Calculated properties

compound; symmetry; method; remark; energy of formation [eV per atom]; measured
monoclinic ordered In0.75Ga0.25Se; No. 8; PET-OMat-S+D3(BJ) (machine-learned potential); -; -0.49; -
cubic aluminum antimonide; No. 216; DFT-PBEsol; -; -0.12; formation enthalpy = -50.4 kJ/mol, or -0.261 eV/atom (298 K)
rhombohedral B5NP2As2; No. 160; r²SCAN+rVV10; doubtful: it includes the strain energy of another functional's geometry; -0.15; -
NbAg; R-3m; PBE+rVV10L; -; 0.28; -
hexagonal Ni6BSn2; No. 189; DFT-r2SCAN; -; -0.13; -
orthorhombic Pb2TiNbO6; No. 25; MACE-MPA-0 (machine-learned potential); -; -2.27; -
orthorhombic MnFe2Ir4Ni5; No. 47; DFT-PBEsol; -; -0.06; -
trigonal TaMoS2Se2; No. 156; DFT (LDA); doubtful: it includes the strain energy of another functional's geometry; -0.95; -